| crystal | space group | system | method | density of states within about 0.2 eV of the Fermi energy [states/eV per atom] | spin polarization near EF [%] | largest atomic spin magnetic moment [μ_B] |
|---|---|---|---|---|---|---|
| FePd5 | Cmmm | (010) surface, 22.9 Å film | PBEsol | 0.944 | -30.24 | 3.355 |